DFT results

- RbAuS [Cmcm]: r2SCAN mean electronic relative permittivity 4.153, long-wavelength refractive index (mean over directions) 2.038
- BeCd2O3 [#44], at the lattice parameters of BeMg2O3: PBEsol (remark: doubtful) mean electronic relative permittivity 5.547, long-wavelength refractive index (mean over directions) 2.355
- Cs3InCl6 [#148]: PBEsol mean electronic relative permittivity 2.705, long-wavelength refractive index (mean over directions) 1.645, birefringence (extraordinary less ordinary index) 0.000
- orthorhombic beryllium silicon nitride, under an applied pressure of 2.5 GPa: r²SCAN+D3(BJ)-ATM mean electronic relative permittivity 4.264, long-wavelength refractive index (mean over directions) 2.065
- potassium tetrabromomercurate (K2HgBr4) [#12]: SOGGA mean electronic relative permittivity 3.654, long-wavelength refractive index (mean over directions) 1.911
- Zn3S2Te [#119]: PBEsol (remark: doubtful) mean electronic relative permittivity 7.239, mean lattice thermal conductivity at 300 K 12.04 W/(m K), lattice thermal conductivity across the c axis at 300 K 13.93 W/(m K), mean lattice thermal conductivity at 300 K with a single isotope of each element 12.70 W/(m K), long-wavelength refractive index (mean over directions) 2.691
- KNaCdO2 [#12]: PBEsol (remark: doubtful) mean electronic relative permittivity 3.988, long-wavelength refractive index (mean over directions) 1.997
- Be4Se3O [#215]: PBEsol mean electronic relative permittivity 6.193, mean lattice thermal conductivity at 300 K 34.61 W/(m K), mean lattice thermal conductivity at 300 K with a single isotope of each element 38.67 W/(m K), long-wavelength refractive index (mean over directions) 2.489, birefringence (extraordinary less ordinary index) 0.000
- BeZn2STe2 [Imm2]: r2SCAN mean electronic relative permittivity 6.909, long-wavelength refractive index (mean over directions) 2.628
- Mg2C [Fm-3m]: AK13 mean electronic relative permittivity 7.918, long-wavelength refractive index (mean over directions) 2.814, birefringence (extraordinary less ordinary index) 0.000
- HfGe2N4 [I-42d]: r2SCAN mean electronic relative permittivity 6.520, long-wavelength refractive index (mean over directions) 2.553
- yttrium nitride (YN) [#194], [1-100]–[11-20] shear strain: +1.5%: PBEsol (remark: doubtful) mean electronic relative permittivity 7.649, long-wavelength refractive index (mean over directions) 2.766